Calculated properties

(11-20)-oriented rhombohedral Al₂Mo₄WTa surface [R-3m], 4.4 Å slab
functional: r2SCAN
workfunction: 4.5 eV

EuGa2Al2 [I4/mmm], (100) surface, 6.3 Å film
functional: HSE06
workfunction: 4.1 eV

ScZr2Ni2 [P4/mbm], (101) surface, 10.4 Å film
functional: LDA
workfunction: 3.7 eV

(010)-oriented orthorhombic PdCrAs surface [Pnma], 7.5 Å slab
functional: HSE06
workfunction: 4.6 eV

(100)-oriented orthorhombic Cu₂Co₅ surface [Immm], 4.9 Å slab
functional: PBEsol
workfunction: 4.5 eV

(10-11)-oriented Co₇Ta₆ μ phase surface, 12.3 Å slab
functional: PBEsol
workfunction: 4.3 eV

(001)-oriented tetragonal Y₄Ge₂N surface [I4/mmm], 22.6 Å slab
functional: optB88-vdW
workfunction: 2.9 eV

Ti5MnRh4 [P4/mmm], (110) surface, 4.2 Å film
functional: r2SCAN
workfunction: 4.2 eV

(101)-oriented tetragonal Ga₄V₂Er surface [I4/mmm], 4.0 Å slab
functional: PBEsol
workfunction: 4.6 eV

Ta₂Te₃, atomically thin sheet
functional: LDA
workfunction: 4.7 eV

Mn3Pd7 [C2/m], (100) surface, 13.6 Å film
functional: HSE06
remark: not the ground state
workfunction: 4.3 eV

(001)-oriented orthorhombic RhMg₂Sr surface [Cmcm], 12.0 Å slab
functional: SOGGA
workfunction: 3.3 eV

Pd₂Cr₃, film, in (110) orientation,, ca. 8 Å thick, outermost chromium exchanged for tantalum
functional: optPBE-vdW
workfunction: 4.7 eV

WPd2Ag [P4/mmm], (110) surface, 3.9 Å film
functional: r2SCAN
workfunction: 4.7 eV

(100)-oriented orthorhombic PtRhW surface [Imm2], 4.1 Å slab
functional: PBEsol
workfunction: 4.7 eV

Y5AuTe4 [I4/m], (001) surface, 12.1 Å film
functional: HSEsol
workfunction: 3.3 eV

(100)-oriented rutile ruthenium dioxide surface, 8.9 Å slab
functional: r2SCAN
workfunction: 5.8 eV
expt.: RuO2 (P42/mnm): work function = 4.95 eV (uniformly oxidised above 600 C)

Nb₃Ti₃Zr, film, in (001) orientation,, thickness ≈ 15 Å, indices referred to the ordered cell
functional: HSE12s
workfunction: 3.2 eV

(010)-oriented orthorhombic Ni₂CoTe₂ surface [Ibam], 15.5 Å slab
functional: r2SCAN
workfunction: 4.4 eV

(100)-oriented tetragonal Pt₂HfMgSr surface [I-4m2], 4.3 Å slab
functional: HSE06
workfunction: 3.0 eV

cobalt digermanide, film, in (100) orientation,, slab thickness of about 7 Å
functional: HISS+SOC
workfunction: 4.7 eV

AlOs, film, in (110) orientation,, ca. 11 Å thick, outermost osmium exchanged for iridium
functional: PBEsol
workfunction: 5.0 eV

(100)-oriented tetragonal RhRuBaP₂ surface [I-4m2], 7.9 Å slab
functional: TASK
workfunction: 3.7 eV

Zr3RuO, (110) film, about 9 Å thick (on the ordered crystal's own axes), with Ti for the outermost Zr
functional: LDA
workfunction: 3.1 eV